First-principles data

We ran harmonic transition-state theory on optB88-vdW//rev-vdW-DF2 on the step in which adsorbed SiH₄ and adsorbed Cl react to give adsorbed SiH₃ and adsorbed HCl on Co/Si-terminated CoSi(100) (remark: the same calculation in rev-vdW-DF2 missed its lab check on barriers) and found that its log10 of the forward rate coefficient in s⁻¹ per surface site at 200 °C, for unit coverages of the reactants is 5.8, its log10 of the forward rate coefficient in s⁻¹ per surface site at 300 °C, for unit coverages of the reactants is 7.0, its log10 of the forward rate coefficient in s⁻¹ per surface site at 400 °C, for unit coverages of the reactants is 7.8 and its log10 of the reverse rate coefficient in s⁻¹ per surface site at 300 °C, for unit coverages of the reacting species is 12.1.

When interstitial Ni in monoclinic HfO2 (P21/c) (charge +3, spin 1/2, about C1 symmetry, nucleus: Hf with 7 O at 2.02 to 2.23 Å and 1 Ni at 2.56 Å, 2.56 Å from the atom with the most spin) is calculated with DD-PBE0 on HSE06 geometries (remark: hardly checked against measurements for such a metal; the isotropic part lacks core polarization), the Hf-177 isotropic HFCC is -3.11 MHz and the axial part (A∥ − A_iso)/2 of the ¹⁷⁷Hf hyperfine tensor is -0.39 MHz.

When solid Ti(C10H18P3)2 (C10H18P3 has SMILES CC(C)(C)c1p[p-]c(C(C)(C)C)p1) (molecular crystal, space group C2221, 2 formula units per primitive cell, an ordered model of a disordered crystal) is calculated with r²SCAN-D4//rev-vdW-DF2 (remark: the same calculation in rev-vdW-DF2 missed its lab check on differences between like compounds), the electronic sublimation energy (no vibrational corrections) is 130.5 kJ/mol, the sublimation enthalpy at 298 K, estimated as the static lattice energy magnitude minus 2RT is 125.5 kJ/mol and the van der Waals (D4) contribution to the static-lattice sublimation energy is 100.0 kJ/mol.

When the ligand transfer F* + Al(CH3)3 → CH3* + AlF(CH3)2, which hands CH3 to a top Si atom (originally bonded to 3 N and 1 F) on β-Si3N4(0001) with 6.0 F and 6.0 NH per nm² (1.50 nm² cell) is calculated with HSE06-D3(BJ)//r²SCAN+rVV10 (remark: not checked against measurements), the pre-reaction adsorption energy, negative for a bound state is -0.76 eV, the reaction energy ΔE = E(separated products) − E(separated reactants) is -0.46 eV, the energy of reaction from the isolated reactants to the adsorbed products, without desorption is -1.02 eV and the energy to desorb the gaseous product is 0.56 eV.

When Br atom transfer from adsorbed MoOBr to the Si-terminated (112) surface of tetragonal MoSi₂, leaving MoO* is calculated with optB88-vdW//rev-vdW-DF2 (remark: the same calculation in rev-vdW-DF2 missed its lab check), the energy barrier for the surface reaction from the adsorbed initial state is 0.60 eV.

We ran ωB97X-D3(BJ) on gaseous Ga(O)Me⁻ (doublet, anion of: methyloxogallium) and found that its q_Hirshfeld(Ga) is 0.01 e, its q_Hirshfeld(O) is -0.69 e, its net Hirshfeld charge on the Me ligand is -0.31 e, its Ga Hirshfeld spin population is 0.62, its O Hirshfeld spin population is 0.19 and its Hirshfeld spin population on the methyl ligand is 0.19.

When Na_Al in B3 AlP (charge -2) is calculated with r²SCAN, the Na off-site displacement Δr is 0.01 angstrom.

When B19 MoIr (Pmma) ((001) top surface, current in that plane and perpendicular to [010], single crystal with fully diffuse surfaces) is calculated with r²SCAN + a Boltzmann size-effect model (remark: not checked against measurements; its bulk resistivity comes from a calculation that missed its lab check; the phonons aren't converged), the line resistivity at 295 K (5 nm CD, aspect ratio 1) is 22.5 uOhm cm, the line resistivity at 295 K (10 nm CD, aspect ratio 1) is 17.1 uOhm cm and the line resistivity at 295 K (20 nm CD, aspect ratio 1) is 14.1 uOhm cm.

When an isolated neutral Cl–Ga atom pair (lowest electronic state found, head-on collision, by centre-of-mass energy) is calculated with scalar-relativistic LDA (remark: not checked against measurements), the minimum approach distance at an energy of 1 eV is 1.562 angstrom, the minimum approach distance at an energy of 3 eV is 1.510 angstrom, the minimum approach distance at an energy of 10 eV is 1.385 angstrom, the minimum approach distance at an energy of 30 eV is 1.199 angstrom, the minimum approach distance at an energy of 100 eV is 0.936 angstrom and the minimum approach distance at an energy of 300 eV is 0.708 angstrom.

When a Ga atom (bonded to 4 O; 2.51 Å from the defect) at interstitial H (charge -1; as a hydroxyl; nearest metals Ga at 2.4 Å, Ga at 2.5 Å, Ga at 2.5 Å, Ga at 2.7 Å and In at 3.3 Å) in non-crystalline In–Ga–Zn oxide with [In]:[Ga]:[Zn] = 1:3:2 is calculated with r²SCAN (remark: such values missed their lab check; a learned potential made the glass; it may ionize in a larger cell; metals trap two of the electrons, and in HSE06 such forms are almost never as stable as charge +1), the ⁷¹Ga NMR quadrupolar coupling parameter C_Q is -32.5 MHz and the quadrupolar asymmetry is 0.44.

When the reaction O-H* + Ru(tmm)(CO)3 → O-Ru(CO)3(tmm·H)* (Ru(tmm)(CO)3 = tricarbonyl(trimethylenemethane)ruthenium) at a full inhibitor layer of acetylacetone (enol) (bound by Hacac + OH* → C5H7O2* + H2O; 2.0 per nm²), less one molecule per cell, on amorphous TiO2 with 4.1 OH per nm² (1.46 nm² cell) is calculated with optB88-vdW//r²SCAN+rVV10 (remark: not checked against measurements; one patch of a glass that a learned potential made), the ETS relative to the separated reactants is 0.15 eV, the barrier height measured from the adsorbed state is 1.11 eV, the ΔETS = ETS(with inhibitor) − ETS(without inhibitor), best site on each surface is 0.05 eV and the E(adsorbed products) − E(separated reactants) is -0.75 eV.

When Va_Au in AuAl (P2₁/m) (the 2e Au site whose nearest neighbor is Al at 2.59 Å, cell with β = 92°) is calculated with r²SCAN + dilute-defect thermodynamics (remark: not checked against measurements), the low-temperature effective formation energy at exact stoichiometry is 0.75 eV.

When a Cl atom (in C3H7Cl2Si; bonded to Si; one of 2 alike) of reacted Si(nPr)Cl3 (split into C3H7Cl2Si (on O) and Cl (on Mo)) on p(2×1)-O/Mo(110) (0.5 ML, threefold hollow) (coverage 0.89 per nm²) is calculated with r²SCAN+rVV10 (remark: other products may be lower), the bonded Cl–Si distance is 2.04 angstrom and the vertical distance above the highest heavy atom of the adsorbate-free surface is 2.7 angstrom.

When the elementary step Al(CH₃CH(CH₃)O)Cl₂* → Cl* + Al(CH₃CH(CH₃)O)Cl* on the Al termination of Al₃Ti(110) is calculated with r²SCAN+rVV10//rev-vdW-DF2 (remark: this method puts whole depositions too far uphill), the surface reaction energy ΔE, each adsorbate in its own cell is 0.32 eV.

We ran optB88-vdW//rev-vdW-DF2 on cleavage of fluorine from surface-bound SiFCH₃, with SiCH₃ and F both staying adsorbed, on C54-TiSi₂(111) terminated by silicon (remark: the same calculation in rev-vdW-DF2 missed its lab check) and found that its energy barrier for the surface reaction from the adsorbed initial state is 0.78 eV.

When a C atom (bonded to 3 H and C; 3.4 Å above the adsorbate-free surface's top heavy atom; one of 2 alike) of intact adsorbed AlEt3 on clean Cu(111) surface (coverage 1.14 per nm²) is calculated with r²SCAN ΔSCF on r²SCAN+rVV10 geometries (remark: its lab check passed, but had no case like this), the EB(C 1s) (EF = 0, calibrated to one experimental line) is 284.14 eV.

We ran HSE on Sb_Si in alpha-quartz SiO₂ (P3₂21) (remark: the host's gap may be too narrow; this method missed its lab check) and found that its charge-state transition level (+1/0) referenced to the VBM is 3.63 eV, its charge-state transition level (+1/0) under the CBM is 4.19 eV, its charge-state transition level (0/-1) referenced to the VBM is 3.96 eV and its charge-state transition level (0/-1) under the CBM is 3.86 eV.

When gaseous GaCl(OH2)⁻ (doublet, in loosely held pieces, anion of: aquachlorogallium) is calculated with ωB97X-D3(BJ), the zero-point energy is 0.659 eV, the lowest harmonic frequency is 69 cm^-1 and the highest vibrational frequency in the harmonic approximation is 3777 cm^-1.

When an O atom (bonded to 1 In, 1 Ga and 1 Zn; 2.90 Å from the defect) at interstitial H (charge +1; as a hydroxyl; nearest metals Zn at 2.6 Å, In at 2.6 Å, In at 2.7 Å, Zn at 2.9 Å and Zn at 3.1 Å) in amorphous InGaZnO4 of low density (5.24 g/cm³) is calculated with HSE06 on r²SCAN geometries (remark: such values missed their lab check; a learned potential made the glass), the ¹⁷O quadrupole coupling constant (C_Q) is 5.48 MHz.

We ran DFT-LDA on tetragonal (P42/nmc) HfO2 with Y on 12.5% of the cation sites and F on 6.25% of the anion sites (stress-free, one quasi-random Hf28Y4O60F4 cell) (remark: the same calculation in r2SCAN+rVV10 missed its lab check; the tetragonal cell is distorted, and is tetragonal only on average; linear only in small fields) and found that its εr^S (static, mean) is 34.9, its lowest eigenvalue of the clamped static dielectric tensor is 21.4, its middle principal static relative permittivity at fixed strain is 34.8 and its highest principal static k value at fixed strain is 48.4.

We ran ωB97X-D3(BJ) on gaseous GaH(OH)⁺ (singlet, cation of: hydrido(hydroxo)gallium) and found that its q_Hirshfeld(Ga) is 1.02 e, its Hirshfeld partial charge on the terminal hydrogen bound to the central gallium is 0.04 e and its Hirshfeld partial charge of the OH fragment is -0.06 e.

We ran r²SCAN+rVV10 on a rutile cell of 16 TiO₂ formula units with 2 Ti replaced with Al and 1 O atom removed (lowest arrangement found, (100) film at -1% biaxial strain, space group Cm) (remark: not checked against measurements; the rutile cell can't hold a distortion that may lower it) and found that its total-energy difference (strained minus stress-free cell) is 6.1 meV per formula unit and its average in-plane stress σ_avg (> 0 for tension) is -3.3 GPa.

When the gas-phase reaction SeH(vinyl) → SeH + vinyl is calculated with ωB97M(2)//PBE0-D3(BJ) (remark: not checked against measurements), the reaction enthalpy for bond cleavage at 298 K is 311.7 kJ/mol.

When an isolated neutral Si–Zn atom pair (lowest electronic state found, spin-unrestricted) is calculated with scalar-relativistic r²SCAN, the total spin squared ⟨S²⟩ at an interatomic distance of 0.2 Å is 0.81, the total spin squared ⟨S²⟩ at an interatomic distance of 0.25 Å is 0.00, the total spin squared ⟨S²⟩ at an interatomic distance of 0.3 Å is 0.00, the total spin squared ⟨S²⟩ at an interatomic distance of 0.35 Å is 0.00, the total spin squared ⟨S²⟩ at an interatomic distance of 0.4 Å is 0.00 and the total spin squared ⟨S²⟩ at an interatomic distance of 0.45 Å is 0.00.